DFT results

Mg2TiSn2Se8 (P2_12_12_1) by DFT-r2SCAN => atomic volume 25.5 Å3/atom
Hf3B2Te (P63/mmc) by DFT-r2SCAN => atomic volume 17.1 Å3/atom
NiRuAl2 (Fm-3m) by DFT-r2SCAN => mean E_vac for a set of vacancies 1.19 eV
LiGeSeS (P21) by r2SCAN+D4 => magnetic moment 0.00 Bohr magnetons per atom
Hf5Re3Hg3 (P4/mmm) by DFT-r2SCAN => formation energy -0.29 eV/atom
KLaMgTeO6 (P2_1/m) by HSEsol => theoretical min. direct gap 4.75 eV, theoretical band gap in the presence of spin-orbit coupling 4.75 eV, D_calc 5.80 g cm⁻³, decomposition energy (negative if stable) -47 meV atom⁻¹
Ni2IrPt (R-3m) by DFT-r2SCAN => magnetic moment 0.00 Bohr magnetons per atom
Zr24N31 (Pm) by DFT-r2SCAN => magnetic moment 0.00 Bohr magnetons per atom